DFT results

methyl-terminated amorphous SiO2 with residual OH (2.8 Si-CH3 and 1.4 OH per nm²), a model of SiOCH, tris(dimethylamino)(methyl)silane adsorbed, in-plane cell area 1.45 nm² by transition-state theory on HSE06-D3(BJ)//r²SCAN+rVV10 (remark: not checked against measurements; one patch of a glass that a learned potential made; the slab may have a lower form) => Arrhenius activation energy of molecular desorption (250 °C) 0.84 eV, log10 of the rate constant of molecular desorption in s⁻¹ (150 °C) 8.4, log10 of the rate constant of molecular desorption in s⁻¹ (250 °C) 10.3, log10 of the rate constant of molecular desorption in s⁻¹ (350 °C) 11.6, log10 of the rate constant of molecular desorption in s⁻¹ (450 °C) 12.5